PBEsol, with the gap widened to HSE06's run on tetragonal ordered Sr0.2Ca0.8O (I4/m), carriers: electrons finished: electronic permittivity with the gap widened to HSE06's = 3.4, static permittivity with the gap widened to HSE06's = 19.7
PBEsol, with the gap widened to HSE06's run on spinel cadmium aluminum oxide (Fd-3m) finished: electronic permittivity with the gap widened to HSE06's = 3.3, static permittivity with the gap widened to HSE06's = 8.8